The etch step (*O)3Si(OCH3) + HF(g) + NH3(g) → (*O)3SiF + CH3OH(g) + NH3(g) (HF replacing OCH3, with NH3 as the proton's relay) on (101) α-cristobalite SiO₂ bearing 4.9 OCH₃ groups per nm² (1.63 nm² cell) was studied in HSE06-D3(BJ)//r2SCAN+rVV10 (remark: not checked against measurements), where its simultaneous adsorption energy of both reactant molecules (below zero when bound) equals -1.04 eV, its overall reaction energy (isolated reactants to isolated products) equals -0.23 eV, its E(adsorbed products) − E(separated reactants) equals -1.02 eV and its desorption energy E_des of both gas-phase products equals 0.79 eV.